[r²SCAN+rVV10] BiFeS3 [Pcca]: theoretical band gap = 0.8 eV
[HSE06] Li₂SrSiO₄ [Ama2, orthorhombic]: theoretical band gap = 6.3 eV
[r2SCAN] Mg3Nb2O8 [Cmce]: theoretical band gap = 5.0 eV
[HSE06] BaSr₂Si₃N₆ [P2₁/c, monoclinic]: theoretical band gap = 4.0 eV
[HSE06] Rb₄TiSiAs₄ [I222, orthorhombic]: theoretical band gap = 1.4 eV
[r²SCAN+U+rVV10] Bi₃CuO₅ [P2₁/m, monoclinic]: theoretical band gap = 1.8 eV
[DD-r²SCANH with spin-orbit coupling] AgB₃O₅ [P2₁2₁2₁, orthorhombic]: theoretical band gap = 7.1 eV
[HSE06] Cd₄BeS₅ [I4̄, tetragonal]: theoretical band gap = 2.6 eV
[HSE06] CaSnTe2 [I41/amd]: theoretical band gap = 1.1 eV
[r2SCAN] MoMn₇As₄ [P4mm, tetragonal]: theoretical band gap = 0.0 eV
[HSE06] CsTaS3 [Cmc21]: theoretical band gap = 1.1 eV
[r2SCAN] Mg2AlO2N [I4/mmm]: theoretical band gap = 4.9 eV
[HSE06] Ca₂HgSn [Fm3̄m, cubic]: theoretical band gap = 0.2 eV
[HSE06] Mg3VS4 [Cmmm]: theoretical band gap = 2.9 eV
[HSE06] Ba₈Sr₇Pb(O₂)₁₆ [P1, triclinic]: theoretical band gap = 4.4 eV
[HSE06] CaGeO3 wollastonite [P-1]: theoretical band gap = 5.4 eV